Simulation summary

Calculations on BuPO3H2 adsorbed on amorphous HfO2 with 6.7 OH per nm² (molecular adsorbate, areal density 0.42 nm⁻²) with r2SCAN+rVV10 (remark: one small patch, and a learned potential made the glass; at best metastable, as a reacted form is lower in r2SCAN+rVV10) yield a shortest bond from adsorbate O to surface Hf of 2.23 Å, a shortest hydrogen bond (O-H···O, from the adsorbate's H to the acceptor) of 1.47 Å, a largest change in O-H bond length on adsorption of 0.084 Å and a largest change in P-O bond length on adsorption of -0.051 Å.